CrSb<sub>2</sub>Ti (P-3m1)
functional: PET-OMat-S (machine-learned potential)
remark: without LO-TO splitting
highest Γ-point phonon frequency: 238 1/cm

C<sub>4</sub>NbSi<sub>3</sub> (P3m1)
functional: DFT (PBEsol)
remark: without LO-TO splitting
highest Γ-point phonon frequency: 834 1/cm

AsCa<sub>4</sub>OSb (I4mm)
functional: DFT (PBEsol)
remark: without LO-TO splitting
highest Γ-point phonon frequency: 378 1/cm

MgO<sub>6</sub>Sn<sub>5</sub> (Pmm2)
functional: MACE-MPA-0+D3(BJ) (machine-learned potential)
remark: without LO-TO splitting
highest Γ-point phonon frequency: 597 1/cm

CrFe<sub>2</sub> (Fmmm)
functional: MEAM (force field)
remark: not the ground state; without LO-TO splitting
highest Γ-point phonon frequency: 246 1/cm

AlIn<sub>2</sub>N<sub>5</sub>Sc<sub>2</sub> (Imm2)
functional: SevenNet-0 (machine-learned potential)
remark: without LO-TO splitting
highest Γ-point phonon frequency: 593 1/cm

PtS<sub>2</sub>Se<sub>2</sub>Sn (Pm)
functional: PBE+D3(BJ)
remark: without LO-TO splitting
highest Γ-point phonon frequency: 308 1/cm

C<sub>3</sub>Ta<sub>2</sub>V (Immm)
functional: PET-MAD-S 1.6 (machine-learned potential)
remark: without LO-TO splitting
highest Γ-point phonon frequency: 644 1/cm